First-principles data

At the r2SCAN+D3(BJ)-ATM+SOC level, InGaAl2N4 (P-6m2) (at 8 GPa) shows a directionally averaged hole effective mass (harmonic mean) of 0.594 mₑ.

According to PBE+D3(BJ), Al₂LuLaO₆ (P-3m1, no. 164) has a directionally averaged hole effective mass (harmonic mean) of 1.964 mₑ.